Task: estimate the hybrid DFT (HSE06) result for tungsten at an interstitial site in GaAs (charge +1, spin 1/2, about C3v symmetry, nucleus: As with 4 Ga at 2.48 to 2.59 Å and 1 W at 2.78 Å, 2.78 Å from the atom with the most spin, mean of 3 alike) (remark: the isotropic part lacks core polarization; in a test radical the isotropic part was over 25% off the all-electron value).
Answer: ⁷⁵As isotropic hyperfine coupling constant a_iso 4.76 MHz and axial hyperfine interaction parameter b for ⁷⁵As (where A∥ = a + 2b) 20.8 MHz